Simulation summary

Crystal & Space group & System & Method & Remark & Result \\
\hline
Sn$_{4}$WTi$_{15}$C$_{8}$P$_{4}$ & P3m1 & - & MS0 & - & DOS within ~0.4 eV of E$_{F}$ 0.357 states/eV per atom \\
Ni$_{2}$PtFe$_{3}$ & P4/mmm & (1 1 0) face, 7.3 Å thick & HSE06 & doubtful & spin polarization near the Fermi level -10.86 % \\
InSb$_{3}$S$_{6}$ & Cmc2$_{1}$ & isolated sheet, thickness of 2 layers & sX-LDA & - & conduction band minimum below the vacuum level 4.64 eV \\
SnTa$_{4}$C$_{2}$As & P$\bar{6}$m2 & (11$\bar{2}$0) face, 8.1 Å thick & PBEsol & - & WF 4.20 eV \\